First-principles data

Bi3GaAg3Sc [Pmm2]; r2SCAN+rVV10; magnetic moment: 0.00 μB per atom
W4Sb2Se11 [P1]; optB86b-vdW; magnetic moment: 0.00 μB per atom